Ga2Ba3Ge2 in #71, +2.4% biaxial strain in (001), no Poisson relaxation | r²SCAN | mean distance to the closest neighbouring atom 2.981 Å | minimum first-shell distance around Ge 2.634 Å | longest Ge–neighbour distance in the first coordination sphere 2.634 Å